Calculated properties

| Crystal | Space group | Case | Theory | Volume per atom [Å3/atom] |
|---|---|---|---|---|
| HgZn7S7Se | P3m1 | - | r2SCAN | 20.6 |
| RhSrGe₃ | I4mm | at 5 GPa | PBEsol | 18.8 |